DFT results

With RPBE ΔSCF on r²SCAN+rVV10 geometries, we obtain for a surface Ta atom (bonded to 5 N, and to O of the adsorbate; 0.6 Å below the adsorbate-free surface's top heavy atom; one of 3 alike) beside intact adsorbed Si(OEt)4 on bare cubic TaN(100), distorted (coverage 0.65 per nm²) (remark: its lab check passed, but had no case like this; the thin slab distorts; the surface is metastable, as it has a lower form; the slab is probably too thin, so it may be 0.4 eV off) a binding energy offset of the tantalum 4f7/2 photoemission peak from the substrate's own peak of -0.09 eV.